Simulation summary

In3BN2As2 (Pmm2) by hybrid DFT (HSE06) (remark: doubtful: it includes the strain energy of another functional's geometry) -> ΔE$_{f}$ 0.33 eV/atom
CGeSi (P$\bar{3}$m1, no. 164), under biaxial strain of -3.6% in the (0001) plane, other dimensions fixed by r2SCAN+rVV10 -> density of states within about 0.2 eV of the Fermi energy 0.156 states/eV per atom, strain energy E$_{s}$ 46.05 meV per atom, mean in-plane normal stress in the tension-positive convention -14.78 GPa
CsHTe (P2$_{1}$/m, no. 11) by DD-r2SCANH -> calculated lowest direct bandgap 4.479 eV
Au$_{2}$BiCu (P4/mmm, no. 123) by WC -> calculated E$_{gap}$ 0.00 eV